DFT results

With DFT (r2SCAN), we obtain for ZnCaSrSi3 (Fmmm) a magnitude of the Ca quadrupole coupling constant of 0.466 MHz, a highest Ca NQR frequency of 0.099 MHz, a principal EFG component V_zz at the Zn site of 4.57 ×10²¹ V/m², a (V_xx − V_yy)/V_zz at the Zn site of 0.12, a magnitude of the Zn quadrupole coupling constant of 13.5 MHz and a highest Zn NQR frequency of 4.03 MHz.
With DFT (r2SCAN), we obtain for AlAu2Hf2 (Cmmm) a magnitude of the Al quadrupole coupling constant of 5.62 MHz and a highest Al NQR frequency of 1.69 MHz.
With DFT (r2SCAN), we obtain for La2TiPdAs2O2 (P-4m2) a magnitude of the Ti quadrupole coupling constant of 20.5 MHz, a highest Ti NQR frequency of 4.39 MHz, a principal EFG component V_zz at the As site of 10.4 ×10²¹ V/m², a (V_xx − V_yy)/V_zz at the As site of 0.12, a magnitude of the As quadrupole coupling constant of 78.3 MHz and a highest As NQR frequency of 39.2 MHz.
With r2SCAN+U, we obtain for Cu3GeO4 (I-42m) a magnitude of the O quadrupole coupling constant of 4.14 MHz and a highest O NQR frequency of 1.16 MHz.
With DFT (r2SCAN), we obtain for Re2ScO6 (P21/c) a magnitude of the Re quadrupole coupling constant of 454 MHz and a highest Re NQR frequency of 131 MHz.
With DFT (r2SCAN), we obtain for Al2Cu4TiSc (I41/amd) a magnitude of the Ti quadrupole coupling constant of 1.05 MHz, a highest Ti NQR frequency of 0.225 MHz, a principal EFG component V_zz at the Cu site of 0.14 ×10²¹ V/m², a (V_xx − V_yy)/V_zz at the Cu site of 0.23, a magnitude of the Cu quadrupole coupling constant of 0.751 MHz and a highest Cu NQR frequency of 0.379 MHz.
With DFT (r2SCAN), we obtain for GaSc3O (C2/m) a magnitude of the O quadrupole coupling constant of 2.02 MHz and a highest O NQR frequency of 0.598 MHz.
Calculations on TiBeKTe3 (P21/m) with r2SCAN+rVV10 yield a magnitude of the Be quadrupole coupling constant of 0.152 MHz, a highest Be NQR frequency of 0.076 MHz, a principal EFG component V_zz at the Ti site of -2.95 ×10²¹ V/m², a (V_xx − V_yy)/V_zz at the Ti site of 0.56, a magnitude of the Ti quadrupole coupling constant of 17.6 MHz and a highest Ti NQR frequency of 3.65 MHz.
With r2SCAN+rVV10, we obtain for RbInAl2Cl8 (R-3) a magnitude of the In quadrupole coupling constant of 8.73 MHz, a highest In NQR frequency of 1.45 MHz, a principal EFG component V_zz at the Al site of -0.20 ×10²¹ V/m², a (V_xx − V_yy)/V_zz at the Al site of 0.00, a magnitude of the Al quadrupole coupling constant of 0.722 MHz and a highest Al NQR frequency of 0.216 MHz.
Calculations on In3Pt4CaBa2 (P-4m2) with DFT (r2SCAN) yield a magnitude of the Ca quadrupole coupling constant of 2.93 MHz and a highest Ca NQR frequency of 0.627 MHz.
With DFT (r2SCAN), we obtain for LiInC2N4 (Pbcn) a magnitude of the In quadrupole coupling constant of 45.7 MHz, a highest In NQR frequency of 7.46 MHz, a principal EFG component V_zz at the C site of -4.19 ×10²¹ V/m² and a (V_xx − V_yy)/V_zz at the C site of 0.01.
With DFT (r2SCAN), we obtain for Au3MgCa2Ge4 (P-4m2) a magnitude of the Mg quadrupole coupling constant of 3.66 MHz and a highest Mg NQR frequency of 1.10 MHz.
Calculations on Al3Ir2CoZr3 (P-62m) with DFT (r2SCAN) yield a magnitude of the Co quadrupole coupling constant of 52.8 MHz, a highest Co NQR frequency of 11.3 MHz, a principal EFG component V_zz at the Al site of 0.59 ×10²¹ V/m², a (V_xx − V_yy)/V_zz at the Al site of 0.38, a magnitude of the Al quadrupole coupling constant of 2.10 MHz and a highest Al NQR frequency of 0.615 MHz.
Calculations on C10H17Cl5ORuS2 (P-1) with r2SCAN+rVV10 yield a magnitude of the O quadrupole coupling constant of 0.408 MHz and a highest O NQR frequency of 0.122 MHz.
Calculations on ZrCrCuS4 (Cm) with DFT (r2SCAN) yield a magnitude of the Cr quadrupole coupling constant of 7.50 MHz, a highest Cr NQR frequency of 3.81 MHz, a principal EFG component V_zz at the Zr site of 3.38 ×10²¹ V/m², a (V_xx − V_yy)/V_zz at the Zr site of 0.67, a magnitude of the Zr quadrupole coupling constant of 14.4 MHz and a highest Zr NQR frequency of 4.01 MHz.
With DFT (r2SCAN), we obtain for PdNiCa2N (P4/mmm) a magnitude of the Ni quadrupole coupling constant of 12.2 MHz, a highest Ni NQR frequency of 6.11 MHz, a principal EFG component V_zz at the N site of -1.94 ×10²¹ V/m², a (V_xx − V_yy)/V_zz at the N site of 0.00, a magnitude of the N quadrupole coupling constant of 0.960 MHz and a highest N NQR frequency of 0.720 MHz.
With r2SCAN+rVV10, we obtain for Cs2CuNbTe4 (Fddd) a magnitude of the Cu quadrupole coupling constant of 6.36 MHz, a highest Cu NQR frequency of 3.21 MHz, a principal EFG component V_zz at the Nb site of -3.41 ×10²¹ V/m², a (V_xx − V_yy)/V_zz at the Nb site of 0.17, a magnitude of the Nb quadrupole coupling constant of 26.4 MHz and a highest Nb NQR frequency of 4.39 MHz.
Calculations on MnGdCl6 (C2) with r2SCAN+U+rVV10 yield a magnitude of the Mn quadrupole coupling constant of 41.7 MHz and a highest Mn NQR frequency of 12.5 MHz.
Calculations on VNpNa2O6 (C2/m) with r2SCAN+U yield a magnitude of the V quadrupole coupling constant of 2.44 MHz and a highest V NQR frequency of 0.522 MHz.
Calculations on HgZnAsO5H (Pnma) with DFT (r2SCAN) yield a magnitude of the H quadrupole coupling constant of 0.259 MHz, a highest H NQR frequency of 0.196 MHz, a principal EFG component V_zz at the As site of 4.37 ×10²¹ V/m², a (V_xx − V_yy)/V_zz at the As site of 0.36, a magnitude of the As quadrupole coupling constant of 32.9 MHz and a highest As NQR frequency of 16.8 MHz.
Calculations on Ir9CoTi2 (P4/mmm) with DFT (r2SCAN) yield a magnitude of the Co quadrupole coupling constant of 24.1 MHz and a highest Co NQR frequency of 5.16 MHz.
With DFT (r2SCAN), we obtain for CuBa2F7 (C2/c) a magnitude of the Cu quadrupole coupling constant of 156 MHz and a highest Cu NQR frequency of 78.4 MHz.
Calculations on Mn3ZnN2 (P63/mmc) with DFT (r2SCAN) yield a magnitude of the N quadrupole coupling constant of 0.209 MHz and a highest N NQR frequency of 0.165 MHz.
With r2SCAN+U, we obtain for UCs2Br4F2 (C2/m) a magnitude of the Br quadrupole coupling constant of 72.9 MHz, a highest Br NQR frequency of 39.3 MHz, a principal EFG component V_zz at the F site of 2.36 ×10²¹ V/m² and a (V_xx − V_yy)/V_zz at the F site of 0.32.